Computed values

crystal, space group, functional, logarithmic derivative of the magnetic moment with respect to volume, inverse volume compressibility [GPa]
Fe4Ni5, I4/mmm, r²SCAN, 0.72, 185